Calculated properties

formula & symmetry & functional & remark & magnetic moment per atom [Bohr magnetons per atom] \\
\hline
K2FeO4 & Pnma & HSE06 & the magnetic order is undecided & 0.00 \\